First-principles data

Crystal & Symmetry & Method & Theoretical E$_{gap}$ [eV] \\
\hline
K3Zn2HF6 & I4/mmm & HSE06 & 5.12 \\
Ge$_{2}$O$_{8}$Sr$_{3}$Zn & No. 164 & r2SCAN & 4.07 \\
Cl$_{6}$Fe$_{2}$Fr & No. 5 & HSE06 & 1.73 \\
Ag$_{2}$AuF$_{3}$ & No. 12 & HSE06 & 0.00 \\
Li$_{2}$MnNiO$_{8}$P$_{2}$ & No. 11 & HSE06 & 4.31 \\
Cs$_{4}$F$_{10}$Mn$_{3}$ & No. 139 & HSE06 & 5.61 \\
AlSn4 & P2/c & HSE06 & 0.00 \\
Ba$_{4}$Ga$_{5}$SnSr & No. 187 & r2SCAN & 0.00 \\